{"compound": "one Bi atom on defect-free freestanding single-layer 1T-ZrS2", "system": "at its deepest site", "method": "r2SCAN+rVV10", "remark": "the spin state depends on the k-mesh", "m_Hirshfeld(Bi) [μB]": 1.80, "total spin moment of the cell [μB]": 3}